Computed values

hydroxylated (101) face of α-cristobalite SiO2 with 4.9 OH nm⁻² present as single silanols, band of the Si-O stretch of OH bonded to Si (mixed with the bend of OH bonded to Si; motion of the slab's own bonds; the higher in wavenumber of 2 such; 2 modes per cell) at the reacting site after the step O-SiMe3* + AlMe2(OiPr) → O-AlMe(OiPr)* + SiMe4 (earlier: SiMe3(NMe2) binds at O-H and loses NMe2 as HNMe2), 1.6 nm² per periodic cell | r2SCAN+rVV10 (remark: not checked against measurements; the product may have lower forms) | IR band intensity per simulation cell (electric field along the surface normal): 86 km/mol